{"compound": "AgCl", "space_group": "R3m", "system": "selenium substituting for chlorine (Se(Cl)) (site 2 of 4), 1 in 16", "method": "r2SCAN+rVV10", "remark": "doubtful: it includes the strain energy of another functional's geometry", "ΔE_sub [eV]": 1.31}
{"compound": "Sb2Se2Te", "space_group": "R3m", "system": "Ni substituting for Sb (next to 3 Se and 3 Te), 1 in 14", "method": "HSE06", "remark": "doubtful: it includes the strain energy of another functional's geometry", "ΔE_sub [eV]": -0.04}
{"compound": "CsMg2Cd2As3", "space_group": "Pmmm", "system": "indium substituting for cadmium (In(Cd)), 1 in 8", "method": "PBEsol", "remark": "doubtful", "ΔE_sub [eV]": 0.50}
{"compound": "AgZn2GaSe4", "space_group": "Pm", "system": "tin substituting for gallium (Sn(Ga)), 1 in 4", "method": "PBEsol", "ΔE_sub [eV]": 1.02}
{"compound": "Cr3Si", "space_group": "Pm-3n", "system": "Sb substituting for Si, 1 in 8", "method": "PBEsol", "ΔE_sub [eV]": 2.59}
{"compound": "Ge2Bi2Te5", "space_group": "P1", "system": "bromine substituting for tellurium (Br(Te)) (site 10 of 10), 1 in 20", "method": "vdW-DF3-opt2", "remark": "doubtful: it includes the strain energy of another functional's geometry", "ΔE_sub [eV]": -0.73}
{"compound": "FrNa2SbS4", "space_group": "I-42m", "system": "Si substituting for Sb, 1 in 4", "method": "r2SCAN", "ΔE_sub [eV]": -0.58}
{"compound": "TaNi2Te3", "system": "palladium substituting for nickel (Pd(Ni)) (9-fold site) in a sheet, 1 in 12", "method": "SevenNet-l3i5 (machine-learned potential)", "ΔE_sub [eV]": 0.13}
{"compound": "NaBe4As3", "space_group": "P4/mmm", "system": "lithium substituting for sodium (Li(Na)), 1 in 8", "method": "PBEsol", "ΔE_sub [eV]": 0.32}
{"compound": "MgSnSi2O7", "space_group": "C2", "system": "gallium substituting for silicon (Ga(Si)), 1 in 6", "method": "MACE-MPA-0+D3(BJ) (machine-learned potential)", "ΔE_sub [eV]": 4.26}
{"compound": "Cd3Zn3S2Se4", "space_group": "Cm", "system": "aluminum substituting for zinc (Al(Zn)) (site 2 of 3), 1 in 9", "method": "HSE06", "remark": "doubtful: it includes the strain energy of another functional's geometry", "ΔE_sub [eV]": 0.95}
{"compound": "Nb2MoNi", "space_group": "P4/mmm", "system": "titanium substituting for niobium (Ti(Nb)), 1 in 16", "method": "r2SCAN+SOC", "remark": "doubtful: it includes the strain energy of another functional's geometry", "ΔE_sub [eV]": -0.65}
{"compound": "Zr2PtS6", "space_group": "P-3m1", "system": "vanadium substituting for platinum, 1 in 4", "method": "HSE06+D3(BJ)", "remark": "doubtful: it includes the strain energy of another functional's geometry", "ΔE_sub [eV]": -0.57}
{"compound": "Ti4AuZn", "space_group": "P4/mmm", "system": "niobium substituting for titanium (Nb(Ti)) (next to 8 Ti and 4 Zn), 1 in 16", "method": "HSE06", "ΔE_sub [eV]": 0.48}
{"compound": "IrPt3", "space_group": "Pm-3m", "system": "Ni substituting for Ir, 1 in 8", "method": "PBEsol", "ΔE_sub [eV]": -0.46}
{"compound": "MgB7", "space_group": "C2/m", "system": "antimony substituting for magnesium (Sb(Mg)) (12-fold site), 1 in 8", "method": "HSE06", "ΔE_sub [eV]": 7.40}
{"compound": "YRu2CP", "space_group": "C2/c", "system": "lanthanum substituting for yttrium (La(Y)), 1 in 6", "method": "BEEF-vdW", "remark": "doubtful: it includes the strain energy of another functional's geometry", "ΔE_sub [eV]": 0.29}
{"compound": "SnGe8Si3", "space_group": "P3m1", "system": "phosphorus substituting for germanium (P(Ge)) (site 1 of 8), 1 in 32", "method": "OFR2", "remark": "doubtful: it includes the strain energy of another functional's geometry", "ΔE_sub [eV]": 0.41}
{"compound": "3R-GaSe", "system": "chromium substituting for gallium (Cr(Ga)) (site 1 of 2), 1 in 14", "method": "r2SCAN+rVV10", "ΔE_sub [eV]": 1.67}
{"compound": "Bi2OS2", "space_group": "Ibam", "system": "Pb substituting for Bi, 1 in 12", "method": "HSE06", "remark": "doubtful: it includes the strain energy of another functional's geometry", "ΔE_sub [eV]": 0.91}
{"compound": "SbTe", "space_group": "P-3m1", "system": "platinum substituting for antimony (Pt(Sb)) (site 3 of 3), 1 in 18", "method": "r2SCAN+D3(BJ)", "remark": "doubtful", "ΔE_sub [eV]": 0.53}
{"compound": "In4N3P", "space_group": "Pm", "system": "sulfur substituting for nitrogen (S(N)) (site 2 of 3), 1 in 12", "method": "r2SCAN", "ΔE_sub [eV]": -0.93}
{"compound": "GaPO2S2", "space_group": "P1", "system": "arsenic substituting for phosphorus (As(P)), 1 in 6", "method": "BLYP+D3(BJ)", "remark": "doubtful: it includes the strain energy of another functional's geometry", "ΔE_sub [eV]": 2.79}
{"compound": "Ga2SiS", "space_group": "I-42d", "system": "indium substituting for gallium (In(Ga)), 1 in 20", "method": "HSE06", "remark": "doubtful: it includes the strain energy of another functional's geometry", "ΔE_sub [eV]": 0.33}